Simulation summary

r2SCAN on r2SCAN+rVV10 geometries run on unsupported 8-cation-layer HfO2 (100) slab cleaved from the tetragonal P42/nmc phase, Miller indices referred to a 3.6 × 3.6 × 5.2 Å cell, under +1.5% biaxial strain, clean surfaces (remark: not checked against measurements; the film left that phase as it relaxed, and what it became depends on the search) finished: slab excess energy over the equally strained bulk, divided by the combined area of both faces = 1.347 J m⁻², total energy minus that of the strain-free bulk P21/c structure = 553.0 meV per cation, absolute value of the vacuum-level discontinuity across the film = 0.00 eV
one-shot HSE06 on r2SCAN+rVV10 orbitals and geometries run on a free-standing (011) film of 8 cation layers cut from polar orthorhombic (Pca21) Hf0.5Zr0.5O2, polar axis c, Hf and Zr in alternate planes, 1×2 cell, with 3 × (F⁻ added on the positive face and O replaced by F on the negative face) per 75 Å² cell (remark: not checked against measurements; includes the effect of the field from its faces' net charge) finished: excess energy normalised to surface area, averaged over both sides, taking the crystal and free HF and H2O at 0 K as zero = 0.656 J m⁻², total energy referenced to the monoclinic (P21/c) bulk crystal and isolated HF and H2O at T = 0 K = 257.9 meV per cation